First-principles data

Crystal, Space group, System, Functional, Electron effective mass m* [m₀]
Sn2CdO3, C2/m, [010] axis strained uniaxially by -2.4%, PBE, 0.39